At the r2SCAN with semicore states level, a Zn atom (bonded to 4 O at 1.95 to 2.04 Å) in amorphous oxide of In and Zn in the atomic ratio 1:5 (defect-free, quenched sample 4) (remark: such values missed their lab check; a learned potential made the glass) shows a C_Q(⁶⁷Zn) of 18.5 MHz.

According to LAK on r2SCAN geometries, a Zn atom (neighbours O at 1.93, 1.95 and 2.06 Å; H at 1.61 Å; nearest metal Zn at 2.58 Å; 1.61 Å from the defect) at an O vacancy holding two H (charge 0; as two H on metals; the missing O was bonded to 2 Ga and 1 Zn; nearest metals Ga at 1.7 Å, Ga at 2.9 Å, Ga at 3.1 Å, Zn at 3.6 Å and Ga at 3.7 Å) in amorphous oxide of Ga and Zn in the atomic ratio 1:1 (remark: such values missed their lab check; a learned potential made the glass; includes a lasting rearrangement of the glass) has a C_Q(⁶⁷Zn) of 21.2 MHz and an asymmetry ηQ of the quadrupole coupling tensor of 0.41.

According to HSE06 on r2SCAN geometries, a Zn atom (bonded to 3 O; to 4 O without the defect; 1.84 Å from the defect) at an O vacancy with one H 2.5 Å away (charge -1; as H on metal; the missing O was bonded to 1 In and 3 Zn; the metals nearest to the vacant site are In at 1.6 Å, Zn at 1.8 Å, Zn at 1.8 Å, Zn at 2.1 Å and In at 3.4 Å) in amorphous oxide of In and Zn in the atomic ratio 1:2 (remark: such values missed their lab check; a learned potential made the glass; it may ionize in a larger cell; metals trap two of the electrons, and in HSE06 such forms are almost never as stable as charge +1) has a C_Q(⁶⁷Zn) of -13.6 MHz.

According to LAK on r2SCAN geometries, a Zn atom (bonded to 4 O; 3.82 Å from the defect) at an O vacancy holding one H (charge +1; as H on metal; the missing O was bonded to 1 Ga and 2 Zn; nearest metals Ga at 1.7 Å, Zn at 1.9 Å, Zn at 2.1 Å, Ga at 3.2 Å and Zn at 3.2 Å) in amorphous oxide of Ga and Zn in the atomic ratio 1:5 (remark: such values missed their lab check; a learned potential made the glass; the sign means little, as η is near 1) has a C_Q(⁶⁷Zn) of 25.3 MHz.

At the HSE06 on r2SCAN geometries level, a Zn atom (bonded to 3 O and 1 H; to 4 O without the defect; 1.76 Å from the defect) at an O vacancy with one H 3.9 Å away (charge -1; as H on metal; the missing O was bonded to 1 Ga and 3 Zn; the metals nearest to the vacant site are Zn at 1.5 Å, Zn at 1.6 Å, Zn at 1.8 Å, Zn at 2.0 Å and Zn at 3.3 Å) in amorphous oxide of Ga and Zn in the atomic ratio 1:2 (remark: such values missed their lab check; a learned potential made the glass; metals trap two of the electrons, and in HSE06 such forms are almost never as stable as charge +1) shows a C_Q(⁶⁷Zn) of -25.1 MHz.